First-principles data

compound, space group, system, functional, remark, result
cubic Bi4Au3La3, #220, (211) surface, DFT (r2SCAN), may be polar, surface energy 0.85 J/m2
orthorhombic Ti4Bi2NaKO12, #38, -, "the study of doping limits (r2SCAN, against HSE06's band edges)", -, p-type doping limit above the valence-band top 2.09 eV; n-type doping limit below the conduction-band bottom 1.22 eV
tetragonal Ti2HfO6, #136, -, DFT (r2SCAN), -, net magnetic moment 0.00 μB/atom
triclinic PtNi7Si8, #2, Rh in dilute solid solution, DFT (r2SCAN), -, heat of solution of Rh -1.67 eV; heat of solution of Rh at saturation 0.18 eV; change of volume by one atom of Rh -2.4 Å³